When Ga2Mo(111) (Fddd, No. 70) is calculated with DFT-r2SCAN, the work function is 4.69 eV.
We ran DFT-r2SCAN on CaPdSr(001) (Pnma, No. 62) and found that its work function is 2.54 eV.
When Pt2Ta5(001) (I4/mmm, No. 139) is calculated with DFT-r2SCAN, the work function is 4.85 eV.
When Nb2Ni14Ta2TeTi(001) (P-4m2, No. 115) (nonmagnetic calculation) is calculated with DFT-r2SCAN, the work function is 4.26 eV.
When the (101) surface of BaPd2Sn (Pnma) is calculated with DFT-r2SCAN, the work function is 2.62 eV.
We ran r2SCAN+rVV10 on the (130) surface of Sr3Bi2O (Cmcm) and found that its work function is 3.80 eV.
When BaCuMg(001) (P4/nmm, No. 129) is calculated with DFT-r2SCAN, the work function is 2.15 eV.
We ran r2SCAN+rVV10 on AsTe2TlZr2(0001) (P-3m1, No. 164) and found that its work function is 2.93 eV.
We ran DFT-PBEsol on CaRh3Zn2(20-21) (P6/mmm, No. 191) and found that its work function is 4.13 eV.
We ran DFT-r2SCAN on N6Tb5Zr(131) (C2/m, No. 12) and found that its work function is 2.00 eV.
We ran DFT-r2SCAN on AsCuSe(001) (Pbcn, No. 60) and found that its work function is 5.15 eV.
When the (10-12) surface of CdScHf2N2 (P63/mmc) is calculated with DFT-r2SCAN, the work function is 3.57 eV.
When the (001) surface of KNbTe2 (P21/m) is calculated with r2SCAN+rVV10, the work function is 1.71 eV.
When La4LuN4O(11-1) (C2/m, No. 12) is calculated with r2SCAN+rVV10, the work function is 2.14 eV.
When the (10-11) surface of AlB2-type MgB2 (P6/mmm) is calculated with DFT-r2SCAN, the work function is 3.56 eV.
We ran DFT-r2SCAN on FeTcTi2(02-21) (R-3m, No. 166) and found that its work function is 3.76 eV.
We ran DFT-r2SCAN on Au4Ca2Rb(114) (Immm, No. 71) and found that its work function is 2.66 eV.
When O4Sc3(120) (Cmcm, No. 63) is calculated with DFT-r2SCAN, the work function is 2.66 eV.
When the (10-11) surface of Ti2Mo4CoAl (R-3m) is calculated with DFT-r2SCAN, the work function is 3.99 eV.
We ran DFT-r2SCAN on AlMnTa(010) (Cmcm, No. 63) and found that its work function is 4.38 eV.
When Co5Ga(310) (C2/m, No. 12) is calculated with DFT-r2SCAN, the work function is 4.92 eV.
We ran DFT-r2SCAN on the (10-10) surface of PtIn (P63/mmc) and found that its work function is 4.08 eV.
When the (101) surface of TiNbN2 (C2/m) is calculated with DFT-r2SCAN, the work function is 2.90 eV.
We ran DFT-r2SCAN on the (001) surface of RaPd2Sn (Pmmn) and found that its work function is 1.75 eV.